Ga6PSb2As3 in P1 by GGA-PBEsol → mixing enthalpy with respect to C2 Ga$_{6}$PAs$_{5}$ and C2 Ga$_{6}$PSb$_{5}$ 13.96 meV per atom